First-principles data

According to DFT-PBEsol, Hf1 N3 Nb1 Ti1 (010) in Imm2 (8.7 Å film) has an avg. NN distance rNN of 2.120 Å, a geometric slab thickness excluding atomic radii of 6.774 Å and a minimum distance between any two atoms of 2.069 Å.
According to DFT-PBEsol, the (010) surface of BiSbSeTe2 in Cm (4.3 Å film) has an avg. NN distance rNN of 2.708 Å, a geometric slab thickness excluding atomic radii of 4.456 Å and a minimum distance between any two atoms of 2.602 Å.
According to DFT-PBEsol, C1 Mo1 N1 Ta1 (11-20) in P3m1 (5.8 Å film) has an avg. NN distance rNN of 2.060 Å, a geometric slab thickness excluding atomic radii of 4.149 Å and a minimum distance between any two atoms of 2.010 Å.
According to DFT-PBEsol, Ag1 S2 Sc1 (11-20) in R3m (3.7 Å film) has an avg. NN distance rNN of 2.426 Å, a geometric slab thickness excluding atomic radii of 2.304 Å and a minimum distance between any two atoms of 2.406 Å.
At the DFT-PBEsol level, Al2 As2 In1 P1 (010) in Cm (8.1 Å film) shows an avg. NN distance rNN of 2.412 Å, a geometric slab thickness excluding atomic radii of 6.750 Å and a minimum distance between any two atoms of 2.325 Å.
According to DFT-PBE, ordered AgBr0.5I0.5 (100) in C2/m (6.4 Å film) (remark: doubtful: the cells may differ in a second way, such as a distortion that only some of them made, so their differences needn't come from the stated change) has an avg. NN distance rNN of 2.717 Å, a geometric slab thickness excluding atomic radii of 6.086 Å and a minimum distance between any two atoms of 2.670 Å.
According to DFT-PBEsol, aluminum nitride (110) in Fm-3m (10.0 Å film) has an avg. NN distance rNN of 1.965 Å, a geometric slab thickness excluding atomic radii of 8.501 Å and a minimum distance between any two atoms of 1.928 Å.
According to DFT-PBEsol, ordered NiGe0.5Si0.5 (010) in Pmc21 (11.2 Å film) has an avg. NN distance rNN of 2.281 Å, a geometric slab thickness excluding atomic radii of 9.810 Å and a minimum distance between any two atoms of 2.216 Å.
According to DFT-PBEsol, a (110) film of NaBi (about 12 Å thick ({100} on the underlying cubic axes), with Ag for the outermost Na) has an avg. NN distance rNN of 3.117 Å, a separation of the outermost nuclei along the surface normal of 9.748 Å and a substituent–host NN distance in the slab of 2.929 Å.
At the DFT (r2SCAN) level, Mg1 S2 (11-20) in R-3m (10.0 Å film) shows an avg. NN distance rNN of 2.233 Å, a geometric slab thickness excluding atomic radii of 7.944 Å and a minimum distance between any two atoms of 2.078 Å.
According to DFT-PBEsol, the (11-20) surface of CdGeN2 in P3m1 (4.9 Å film) has an avg. NN distance rNN of 1.896 Å, a geometric slab thickness excluding atomic radii of 3.781 Å and a minimum distance between any two atoms of 1.742 Å.
According to DFT-PBEsol, Co1 Mo1 Ni1 Si3 (11-20) in R3m (7.5 Å film) has an avg. NN distance rNN of 2.292 Å, a geometric slab thickness excluding atomic radii of 5.785 Å and a minimum distance between any two atoms of 2.240 Å.